Simulation summary

rhombohedral lithium lanthanum iron oxide (LiLa₂FeO₆) (R3̄), neutral La-site vacancy, 40-atom supercell
functional: PBEsol+DMFT
remark: not the ground state
largest screened d-shell local moment in the paramagnetic phase: 2.743 μ_B
largest instantaneous d-electron local moment: 3.037 μ_B

tetragonal Mn-Au-Ag compound Mn₂Au₉Ag (P4/mmm), neutral Mn-on-Au antisite (site 1 of 4), 24-atom supercell
functional: PBEsol+DMFT
remark: not the ground state
largest screened d-shell local moment in the paramagnetic phase: 4.065 μ_B
largest instantaneous d-electron local moment: 4.135 μ_B

hcp Ru (P63/mmc), (10-11) surface, 4.1 Å film
functional: PBEsol+DMFT
largest screened d-shell local moment in the paramagnetic phase: 0.154 μ_B
largest instantaneous d-electron local moment: 1.627 μ_B
quasiparticle mass enhancement factor m*/mb: 1.258

cubic TiSiO₄ (F4̄3m)
functional: PBEsol+DMFT
largest screened d-shell local moment in the paramagnetic phase: 0.000 μ_B
largest instantaneous d-electron local moment: 1.203 μ_B

cubic Pt-Cu compound Pt₇Cu (Fm3̄m), substitutional Fe on the Cu site, site fraction 1/4
functional: PBEsol+DMFT
largest screened d-shell local moment in the paramagnetic phase: 3.043 μ_B
largest instantaneous d-electron local moment: 3.149 μ_B

Mo2SSe3 (Pmm2), neutral Mo vacancy (site 4 of 4), 48-atom cell
functional: PBEsol+DMFT
largest screened d-shell local moment in the paramagnetic phase: 0.240 μ_B
largest instantaneous d-electron local moment: 1.775 μ_B

Ni2VS4 (Imma), Fe substituting for Ni (4-fold site), 1 in 8
functional: PBEsol+DMFT
largest screened d-shell local moment in the paramagnetic phase: 1.240 μ_B
largest instantaneous d-electron local moment: 2.157 μ_B

tetragonal niobium silicide (Nb₂Si) (I4/mcm)
functional: PBEsol+DMFT
largest screened d-shell local moment in the paramagnetic phase: 0.079 μ_B
largest instantaneous d-electron local moment: 1.733 μ_B
quasiparticle mass enhancement factor m*/mb: 1.102